Computed values

Crystal	Method	Longest Mo-P bond length within the adsorbate [Å]	Longest F-P bond length within the adsorbate [Å]
surface-bound Mo(PF3)6 on silicon-terminated tetragonal MoSi2(112)	rev-vdW-DF2	2.38	1.58
Mo(PF3)6 adsorbed on the Si-terminated Mo3Si(110) surface	rev-vdW-DF2	2.38	1.58